First-principles data

BaOSeZn(20-21) slab in P6$_3$mc, no. 186 by r²SCAN → surface energy 0.54 J/m2
CaPt$_5$(21-31) slab in P6/mmm, no. 191 by r²SCAN → surface energy 1.70 J/m2
Sc$_4$Te$_5$(101) slab in C2/m, no. 12 by r²SCAN → surface energy 0.36 J/m2
BaTi6O13 in P-1, (11-2) surface by r²SCAN → surface energy 0.79 J/m2
Ag2MgSnTe4 in I-4, carriers: holes by HSE06 with spin-orbit coupling where it matters, at 300 K → density-of-states mass of the holes in HSE06 0.49 mₑ
COSc$_2$ in R-3m, no. 166 by r²SCAN → volume 12.0 Å³/atom
NNb$_3$(010) slab in Pnma, no. 62 by r²SCAN → surface energy 2.52 J/m2
Mg$_3$N$_4$W in Pmn2$_1$, no. 31 by r²SCAN → calculated least direct gap 4.18 eV